The neutral O_i defect in SnSiO4 [Pc, #7] (24-atom simulation cell, with respect to the elemental phases) was studied in PBE+D3(BJ) (remark: doubtful: it includes the strain energy of another functional's geometry), where its energy of formation equals 1.22 eV.
ZnGeN2 (zinc germanium nitride) [R3m, #160] was studied in LDA, where its length of lattice vector a equals 3.157 Å and its unit cell dimension c equals 15.60 Å.
As substituting for Se (site 5 of 5) in Pt4SSe7 [Pm] (14.3% As) was studied in r2SCAN+rVV10, where its DOS within ~0.4 eV of E_F equals 0.201 states/eV per atom.
Within PBEsol, the Cl_O defect (site 3 of 6) in MgZn5O6 [P3m1, #156] (1-in-18 replacement) is found to have a length of lattice vector a of 3.275 Å, a unit cell dimension c of 15.84 Å, an average distance from the dopant site to its 4 nearest neighbors of 2.418 Å and a change in cell volume per atom of 3.965 %.
The Ge_B defect in AlBAs2 [R3m, #160] (1-in-7 replacement) was studied in rSCAN (remark: doubtful: it includes the strain energy of another functional's geometry), where its energy of substitution equals -0.16 eV.
A 2D slab of HgSO4 (mercuric sulfate) was studied in HSE06@PBE, where its calculated energy of the lowest unoccupied state relative to the highest occupied state equals 4.016 eV.
Within PBE+D3(BJ), Te substituting for I (next to 3 Pb) in PbSnI4 [R-3m] (6.25% Te) (remark: doubtful: the moment doesn't fit the electron count, so bands are partly filled on this k-mesh) is found to have a net spin magnetic moment per cell of 0.890 μ_B and a maximum local spin moment of 0.198 μ_B.
Within PBEsol, NiFe (11-20) [P-6m2, #187] (d_slab = 7.4 Å) is found to have a DOS within ~0.2 eV of E_F of 1.038 states/eV per atom, a spin polarization near the Fermi level of -73.59 % and a maximum local spin moment of 2.916 μ_B.
The Mo_Hf defect in Al4Hf2C5 [C2/m, #12] (1-in-6 replacement) was studied in SevenNet-0 (machine-learned potential), where its energy of substitution equals 2.46 eV.
Within PBE+D3(BJ), a 2D slab of BiSb3Se2Te4 [Cm, #8] (2L) is found to have a cleavage energy of 0.45 J/m^2.
Within PBEsol, Au2CuSn3 [P-3m1, #164] is found to have a single-crystal elastic constant C33 of 168.1 GPa and a single-crystal elastic constant C44 of 41.80 GPa.
ScIn2GaO6 [R3] was studied in LDA (remark: doubtful: it includes the strain energy of another functional's geometry), where its ScIn3O6–ScGa3O6 mixing energy (R3 endmembers as reference) equals 16.27 meV atom⁻¹.
The neutral Ca_W defect (site 2 of 2) in BaCaW2O8 [I-4, #82] (24-atom simulation cell, with respect to the elemental phases) was studied in PBEsol (remark: doubtful), where its energy of formation equals 5.92 eV.
Within HSE03, TiSiC2 (11-20) [P3m1, #156] (d_slab = 9.7 Å) is found to have an E_vac − E_VBM of 4.47 eV.
Within PBEsol, In2Ga2As3Sb [R3m, #160] is found to have a calculated energy band gap of 0.00 eV.
In2GaSb3 [Imm2] was studied in MACE-MPA-0 (machine-learned potential), where its softest optical mode frequency at q = 0 (negative if unstable) equals 48.66 cm⁻¹.
Within MACE-MPA-0 (machine-learned potential), BaAl2P2 [P63/mmc] is found to have a formation energy from the elements of -0.66 eV per atom.
Within WC, the Zr_Ti defect in Ti2CN [R-3m, #166] (25% Zr-doped) is found to have a DOS within ~0.4 eV of E_F of 0.308 states/eV per atom.
WMoSSe3 [P3m1, #156] was studied in PBE+D3(BJ), where its length of lattice vector a equals 3.243 Å and its unit cell dimension c equals 12.57 Å.
Within HSE06@PBE, GeSi5 [P3m1, #156] is found to have a calculated widest gap in the density of states around E_F of 1.121 eV and a calculated energy of the lowest unoccupied state relative to the highest occupied state of 1.121 eV.
Within PET-OMat-S (machine-learned potential), K4Br3Cl [Im-3m, #229] is found to have a mean atomic volume of 31.9 Å³/atom.
Within r2SCAN+rVV10, a neutral Se-on-Te antisite (site 1 of 6) in WMo3Se2Te6 [Pm] (24-atom cell) is found to have an average outward relaxation of the first-neighbor shell around the defect of -0.050 Å and a largest displacement of a host atom of 0.054 Å.
Within PBEsol, cubic CsO4Cl (001) [F-43m, #216] (d_slab = 16.2 Å) is found to have an EA of 1.63 eV.
Within WC, InC (0001) [P6_3/mmc, #194] (d_slab = 5.0 Å) is found to have a work function Φ of 4.49 eV.